Computed values

Nb3Sn (space group Pm-3m)
functional: DFT (PBEsol)
density of states within about 0.2 eV of the Fermi energy: 0.998 states/eV per atom

PrAu2Al2 (space group P4/nmm), +0.75% biaxial strain in the (110) plane
functional: DFT (PBEsol)
remark: doubtful: the run may have ended in a false, metastable or unconverged electronic or spin state
density of states within about 0.2 eV of the Fermi energy: 2.192 states/eV per atom
spin polarization near the Fermi level: 75.39 %
largest atomic spin magnetic moment: 2.026 μ_B
energy difference ΔE with respect to the unstrained lattice: 3.055 meV per atom

monoclinic Cu₅PdSn₂ (space group Pm), uniaxial [100] strain of +1%
functional: AM05
density of states within about 0.2 eV of the Fermi energy: 0.304 states/eV per atom

rhombohedral AlRh (space group R3̄m)
functional: DFT (PBE)
density of states within about 0.2 eV of the Fermi energy: 0.698 states/eV per atom
mean Fermi velocity ⟨vF⟩: 5.286 10⁵ m/s

CaF2-type NiSi₂
functional: DFT (PBE)
density of states within about 0.2 eV of the Fermi energy: 0.304 states/eV per atom
mean Fermi velocity ⟨vF⟩: 6.869 10⁵ m/s
Voigt–Reuss–Hill shear modulus: 47.27 GPa
modulus of elasticity (Hill average): 127.8 GPa
C11: 179.2 GPa
C12: 126.0 GPa

tetragonal CHfNNb (space group P4/mmm), +1% isotropic strain within the (001) plane
functional: DFT (PBEsol)
density of states within about 0.2 eV of the Fermi energy: 0.351 states/eV per atom
mean Fermi velocity ⟨vF⟩: 8.027 10⁵ m/s
energy difference ΔE with respect to the unstrained lattice: 4.889 meV per atom
mean in-plane stress σ∥ (positive = tensile): 7.028 GPa

trigonal CaSb₂Zn₂ (space group P3̄m1), ε_biax = +3% in the (0001) plane, all other strains zero
functional: DFT (PBE)
density of states within about 0.2 eV of the Fermi energy: 0.055 states/eV per atom
energy difference ΔE with respect to the unstrained lattice: 16.76 meV per atom
mean in-plane stress σ∥ (positive = tensile): 2.951 GPa

cubic InLi (space group Pm3̄m), in the unit cell of LiPb
functional: DFT (PBE)
density of states within about 0.2 eV of the Fermi energy: 0.371 states/eV per atom
mean Fermi velocity ⟨vF⟩: 11.57 10⁵ m/s
Voigt–Reuss–Hill shear modulus: 10.31 GPa
modulus of elasticity (Hill average): 25.54 GPa
C11: 20.10 GPa
C12: 14.37 GPa